Simulation summary

crystal & space group & case & functional & calculated band-gap energy [eV] \\
\hline
orthorhombic ZrSc$_2$Pt$_3$Pd$_3$In$_3$ & Imm2 & (100)-plane biaxial strain: +2%, cell clamped out of plane & HISS & 0.00 \\